Computed values

crystal, theory, remark, reaction energy (each species adsorbed separately) [eV]
the reaction cyclo[CCHCH(O)CHCHCH]* → cyclo[CCCH(O)CHCHCH]* + H* on Ru(10-15), RPBE//rev-vdW-DF2, not checked against measurements, -0.36